DFT results

SrMg₄In₈ (C2/m), Mgᵢ⁰ defect, 26-atom simulation cell
functional: PBEsol
mean density of states in a window of roughly ±0.4 eV centred on E_F: 0.429 states/eV per atom

ScRu₂Ge₂ (I4/mmm), Geᵢ⁰ defect, 25-atom simulation cell
functional: LAK
mean density of states in a window of roughly ±0.4 eV centred on E_F: 0.423 states/eV per atom

W₂Ru₂Cu₃Ni (Fmmm)
functional: PBEsol
mean density of states in a window of roughly ±0.4 eV centred on E_F: 0.745 states/eV per atom
polycrystalline shear modulus in the Voigt-Reuss-Hill approximation: 66.81 GPa
VRH-averaged elastic modulus E: 184.5 GPa
VRH Poisson's ratio: 0.381
polycrystalline longitudinal sound velocity: 5.123 km s⁻¹
shear sound speed (polycrystalline): 2.247 km s⁻¹

In₃GaAl₄Sb₇As (Pm)
functional: MACE-MPA-0 (machine-learned potential)
bulk elastic modulus: 46 GPa

Hf3SnO8 (P-43m)
functional: HSE06
calculated electronic band gap: 5.88 eV

Sr₄BiTe₂Br(100) surface (I4/mmm), 16.4 Å thick film
functional: HSE06
calculated lowest direct band-gap energy E_dir: 1.659 eV

CdZn2Te3 (Cmc21), As substituting for Te (next to 1 Cd and 3 Zn), 1 in 18
functional: HSE06
calculated ε(lowest unoccupied) − ε(highest occupied): 0.000 eV

Rh2NiAl3 (P4/mmm), (101) surface, 11.2 Å film
functional: LDA
remark: doubtful: it includes the strain energy of another functional's geometry
surface energy per unit area: 2.84 J/m²